An In atom (bonded to 5 O; 3.49 Å from the defect) at an O vacancy holding two H (charge +2; as one H on metal and a hydroxyl; the missing O was bonded to 3 In; nearest metals In at 2.0 Å, In at 2.1 Å, In at 2.3 Å, Zn at 3.1 Å and In at 3.2 Å) in amorphous InGaZnO4 was studied in DFT (r2SCAN) (remark: not checked against measurements; a learned potential made the glass; without the cell's charged background, about 0.2 eV higher per unit of positive charge; with the core hole its sign may differ), where its initial-state In 1s core-level shift (CLS) from the mean In binding energy in the defect-free film equals 0.24 eV and its initial-state In 1s core-level shift (CLS) from the same atom's binding energy in the pristine structure equals -0.02 eV.